Simulation summary

Calculations on an O atom (bonded to 2 In and 2 Zn at 2.00 to 2.16 Å) in amorphous In-Zn oxide (In:Zn = 2:1) (defect-free, quenched sample 2) with r²SCAN with semicore states (remark: such values missed their lab check; a learned potential made the glass) yield a NQCC C_Q for ¹⁷O of -1.95 MHz.

Calculations on an O atom (bonded to 1 In and 2 Ga at 1.83 to 2.23 Å) in amorphous InGaZnO$_4$ with a low mass density of 4.75 g cm⁻³ (defect-free, quenched sample 6) with r²SCAN (remark: such values missed their lab check; a learned potential made the glass) yield a NQCC C_Q for ¹⁷O of 5.57 MHz and a quadrupolar asymmetry parameter η$_Q$ of 0.34.

Calculations on an O atom (bonded to 3 In and 1 Zn; 3.03 Å from the defect) at an O vacancy holding one H (charge -1; as H on metal; the missing O was bonded to 2 In and 2 Ga; nearest metals In at 1.5 Å, Zn at 1.7 Å, In at 2.3 Å, Ga at 2.8 Å and Ga at 3.7 Å) in amorphous indium gallium zinc oxide with an atomic ratio of In:Ga:Zn = 4:2:3 with r²SCAN (remark: such values missed their lab check; a learned potential made the glass; metals trap two of the electrons, and in HSE06 such forms are almost never as stable as charge +1; the sign means little, as η is near 1) yield a NQCC C_Q for ¹⁷O of -1.77 MHz and a quadrupolar asymmetry parameter η$_Q$ of 0.93.

Calculations on an O atom (bonded to 2 In and 1 Ga at 1.81 to 2.27 Å) in amorphous In-Ga oxide (In:Ga = 2:1) (defect-free, quenched sample 2) with HSE06 on r²SCAN geometries (remark: such values missed their lab check; a learned potential made the glass) yield a NQCC C_Q for ¹⁷O of 2.59 MHz.

Calculations on an O atom (bonded to 3 In and 1 Zn; 3.67 Å from the defect) at interstitial H (charge +1; as a hydroxyl; nearest metals In at 2.4 Å, In at 2.6 Å, In at 2.8 Å, In at 2.9 Å and In at 3.4 Å) in amorphous indium gallium zinc oxide with an atomic ratio of In:Ga:Zn = 3:1:2 with HSE06 on r²SCAN geometries (remark: such values missed their lab check; a learned potential made the glass) yield a NQCC C_Q for ¹⁷O of 1.47 MHz.

Calculations on an O atom (bonded to 3 In and 1 Ga at 1.94 to 2.33 Å) in amorphous In-Ga-Zn oxide (In:Ga:Zn = 2:3:1) (defect-free, quenched sample 2) with HSE06 on r²SCAN geometries (remark: such values missed their lab check; a learned potential made the glass; the sign means little, as η is near 1) yield a NQCC C_Q for ¹⁷O of -2.24 MHz.

Calculations on an O atom (bonded to 2 In and 2 Zn at 1.97 to 2.18 Å) (the lower in coupling of 2 such) in amorphous oxide of In and Zn in the atomic ratio 1:3 (defect-free, quenched sample 3) with r²SCAN (remark: such values missed their lab check; a learned potential made the glass) yield a NQCC C_Q for ¹⁷O of -1.60 MHz and a quadrupolar asymmetry parameter η$_Q$ of 0.36.

With r²SCAN, we obtain for an O atom (bonded to 1 In and 2 Ga; 2.62 Å from the defect) at an O vacancy holding one H (charge +1; as H on metal; the missing O was bonded to 1 In, 2 Ga and 1 Zn; nearest metals Ga at 1.8 Å, In at 2.0 Å, Ga at 2.5 Å, Zn at 2.6 Å and Ga at 3.7 Å) in amorphous indium gallium zinc oxide with an atomic ratio of In:Ga:Zn = 1:2:1 (remark: such values missed their lab check; a learned potential made the glass) a NQCC C_Q for ¹⁷O of 5.83 MHz and a quadrupolar asymmetry parameter η$_Q$ of 0.37.

With LAK on r²SCAN geometries, we obtain for an O atom (bonded to 2 In, 1 Ga and 1 Zn; 3.42 Å from the defect) at an O vacancy holding one H (charge -1; as H on metal; the missing O was bonded to 3 Ga; nearest metals Ga at 1.4 Å, In at 2.1 Å, Zn at 2.4 Å, Ga at 3.3 Å and Ga at 3.4 Å) in amorphous indium gallium zinc oxide with an atomic ratio of In:Ga:Zn = 1:3:2 (remark: such values missed their lab check; a learned potential made the glass; metals trap two of the electrons, and in HSE06 such forms are almost never as stable as charge +1) a NQCC C_Q for ¹⁷O of -1.94 MHz.

Calculations on an O atom (bonded to 3 Zn; 2.89 Å from the defect) at an O vacancy (charge 0; the missing O was bonded to 1 Ga and 3 Zn; nearest metals Zn at 1.5 Å, Ga at 1.5 Å, Zn at 2.0 Å, Zn at 2.3 Å and Zn at 3.4 Å) in amorphous indium gallium zinc oxide with an atomic ratio of In:Ga:Zn = 1:3:6 with LAK on r²SCAN geometries (remark: such values missed their lab check; a learned potential made the glass) yield a NQCC C_Q for ¹⁷O of 2.67 MHz.

With r²SCAN, we obtain for an O atom (bonded to 2 In and 1 Zn at 1.89 to 2.17 Å) in amorphous In-Ga-Zn oxide (In:Ga:Zn = 2:2:1) (defect-free, quenched sample 6) (remark: such values missed their lab check; a learned potential made the glass) a NQCC C_Q for ¹⁷O of 3.51 MHz and a quadrupolar asymmetry parameter η$_Q$ of 0.37.

Calculations on an O atom (neighbours Ga at 1.84 Å (which has 4 O), Ga at 1.90 Å (5 O), Ga at 1.91 Å (3 O); 3.06 Å from the defect) at an O vacancy (charge 0; the missing O was bonded to 3 Ga; nearest metals Ga at 1.5 Å, Ga at 1.7 Å, Ga at 2.2 Å, Ga at 3.3 Å and Ga at 3.5 Å) in amorphous Ga2O3 with LAK on r²SCAN geometries (remark: such values missed their lab check; a learned potential made the glass) yield a NQCC C_Q for ¹⁷O of 5.20 MHz and a quadrupolar asymmetry parameter η$_Q$ of 0.20.

With r²SCAN, we obtain for an O atom (bonded to 2 Ga and 1 Zn; 3.74 Å from the defect) at interstitial H (charge -1; as H on metal; nearest metals In at 1.9 Å, In at 2.0 Å, In at 2.7 Å, Zn at 2.9 Å and In at 3.2 Å) in amorphous indium gallium zinc oxide with an atomic ratio of In:Ga:Zn = 3:1:1 (remark: such values missed their lab check; a learned potential made the glass; usually not the lowest form at this charge; includes a lasting rearrangement of the glass) a NQCC C_Q for ¹⁷O of 4.34 MHz and a quadrupolar asymmetry parameter η$_Q$ of 0.59.

With LAK on r²SCAN geometries, we obtain for an O atom (bonded to 3 In; 3.14 Å from the defect) at an O vacancy holding one H (charge -1; as H on metal; the missing O was bonded to 3 In and 1 Zn; nearest metals Ga at 1.6 Å, In at 1.7 Å, In at 2.4 Å, Zn at 3.0 Å and In at 3.6 Å) in amorphous indium gallium zinc oxide with an atomic ratio of In:Ga:Zn = 2:1:1 (remark: such values missed their lab check; a learned potential made the glass; metals trap two of the electrons, and in HSE06 such forms are almost never as stable as charge +1) a NQCC C_Q for ¹⁷O of 3.60 MHz.

With HSE06 on r²SCAN geometries, we obtain for an O atom (bonded to 2 In and 2 Zn; 3.88 Å from the defect) at an O vacancy (charge 0; the missing O was bonded to 2 In and 2 Zn; nearest metals Zn at 2.1 Å, In at 2.3 Å, Zn at 2.3 Å, In at 2.5 Å and Zn at 2.9 Å) in amorphous In-Ga-Zn oxide (In:Ga:Zn = 5:1:6) (remark: such values missed their lab check; a learned potential made the glass; it may ionize in a larger cell) a NQCC C_Q for ¹⁷O of 3.05 MHz.

Calculations on an O atom (bonded to 4 In; to 3 In without the defect; 3.73 Å from the defect) at an O vacancy holding one H (charge +1; as H on metal; the missing O was bonded to 3 In; nearest metals In at 1.9 Å, In at 2.2 Å, In at 2.8 Å, In at 3.3 Å and In at 3.6 Å) in amorphous indium gallium zinc oxide with an atomic ratio of In:Ga:Zn = 10:1:1 with HSE06 on r²SCAN geometries (remark: such values missed their lab check; a learned potential made the glass) yield a NQCC C_Q for ¹⁷O of -2.77 MHz.